Simulation summary

At the HSE06 hybrid DFT level, Si substituting for O in ilmenite-type LiNbO3 (R-3) (1 in 24) shows a calculated largest gap near E_F of 2.765 eV and a calculated HOMO-LUMO energy gap ΔE_HL of 1.744 eV. In experiments on undoped LiNbO3 (trigonal, R3c), the band gap is 4.2 eV (single crystal). At the rev-vdW-DF2 level, tetragonal Ru3Pt5 (P4/mmm) shows a near-Fermi-level density of states (DOS, window half-width ≈ 0.4 eV) of 1.295 states/eV per atom. According to HSE03, pseudobrookite Sc2TiO5(001) (10.0 Å thick layer) has an electron affinity χ of 3.26 eV. According to DFT (PBEsol), the (110) surface of Rb4KF5 (I4/m) (12.4 Å film) has an electron affinity χ of 0.74 eV. At the HSE06 hybrid DFT level, Ti4NiPt3Ge4 (P-43m) shows a calculated band gap of 1.07 eV. At the HSE06 hybrid DFT level, Zr4AuAg (P4/mmm) shows a calculated band gap of 0.00 eV. According to MACE-MPA-0 (machine-learned potential), orthorhombic Cu2In3GaTe8 (F222) (remark: doubtful: it relaxed to a cell whose proportions differ from the given one's by over 8%) has a formation enthalpy of -0.27 eV per atom. At the HSE06 hybrid DFT level, monoclinic SnZnSeTe (Cm) shows a calculated largest gap near E_F of 0.757 eV and a calculated HOMO-LUMO energy gap ΔE_HL of 0.757 eV. At the PET-OMat-S (machine-learned potential) level, the (11-20) surface of LaYAsSb (R3m) (6.5 Å film) shows a surface energy of 1.03 J/m². At the DFT (PBEsol) level, orthorhombic Ti5Nb(010) (Amm2) (6.5 Å thick layer) shows a calculated band gap of 0.00 eV. At the r2SCAN meta-GGA level, YNi4Sn6 (I-42m) shows a formation enthalpy of -0.25 eV per atom. According to DFT (PBEsol), cubic Sr2LaFeO6 (Fm-3m) (remark: not the ground state) has an atomic volume of 13.9 Å^3/atom. According to DFT (PBEsol), a neutral Hf vacancy in HfMo2 (Fd-3m) (24-atom cell) has a near-Fermi-level density of states (DOS, window half-width ≈ 0.4 eV) of 0.789 states/eV per atom. At the r2SCAN meta-GGA level, Y3Pd2Sn3 (P31m) shows a unit-cell parameter a of 7.635 Å and a c-axis length of 3.727 Å. According to r2SCAN+rVV10, trigonal CsK2At3(10-10) (P-3m1) (18.1 Å thick layer) has an ionisation energy of 4.52 eV. According to r2SCAN meta-GGA, tetragonal LaPd7As2 (I4/mmm) has an atomic volume of 17.6 Å^3/atom.